First-principles data

AlB2-type HfB2 (P6/mmm), W at the Hf position (W(Hf)), substitution level 1/8 by r2SCAN => N(E) within ~0.4 eV of EF 0.153 states/eV per atom
B3 MgTe, Bi at the Mg position (Bi(Mg)), substitution level 1/16 by PBEsol (remark: doubtful) => total spin magnetic moment of the cell 0.250 μB, largest local magnetic moment (spin contribution) 0.079 μB
(1 0 0)-oriented Sr2MnO3F surface (P4/nmm), film thickness 5.7 Å by PBEsol+DMFT (remark: not the ground state) => largest screened d-shell local moment in the paramagnetic phase 3.891 μB, largest instantaneous d-shell moment m_inst 3.983 μB
(10-11)-oriented SrMg2Cu2Sn2 surface (R-3m), film thickness 11.5 Å by HSE06 => workfunction 4.08 eV
(0 1 0)-oriented InAl3Sb4 surface (Cm), film thickness 6.6 Å by r2SCAN => valence band maximum below the vacuum level 5.08 eV
Ti4Ag4Cu4Al3Ga (P-43m) by PBEsol => N(E) within ~0.4 eV of EF 0.574 states/eV per atom, formation energy referenced to the F-43m phases of TiAgCuAl and TiAgCuGa 0.041 meV atom⁻¹
(1 1 0)-oriented MgScZnIn surface (F-43m), film thickness 21.6 Å by PBEsol (remark: doubtful) => N(E) within ~0.2 eV of EF 0.397 states/eV per atom
MnP-type PdSi (Pnma), Pt at the Pd position (Pt(Pd)), substitution level 1/16 by HSE06 => N(E) within ~0.4 eV of EF 0.220 states/eV per atom